DFT results

According to r2SCAN+rVV10, the reaction O-BCl2* + H2O2 → O-BCl(OOH)* + HCl (co-reactant's ligand exchange; following O-H* + BCl3 → O-BCl2* + HCl; the grafted B is bonded to one O of the surface) on hydroxylated α-cristobalite SiO₂(101) (single silanols, 4.9 OH/nm²) (A_cell = 1.63 nm²) has a B-O distance at the transition state (a bond that the reaction forms) of 1.44 Å, a H-O distance at the transition state (a bond that the reaction forms) of 1.06 Å, a H-Cl distance at the transition state (a bond that the reaction forms) of 1.74 Å, a O-H distance at the transition state (a bond that the reaction breaks, shorter of two) of 1.09 Å, a O-H distance at the transition state (a bond that the reaction breaks, longer of two) of 1.42 Å and a B-Cl distance at the transition state (a bond that the reaction breaks) of 2.34 Å.